DFT results

With r2SCAN+rVV10, we obtain for Rb7TlGe7SiTe12 (space group P1) a mass density of 4.74 g/cm^3, an energy relative to competing phases of 121 meV/atom and an E_coh of 3.03 eV atom⁻¹.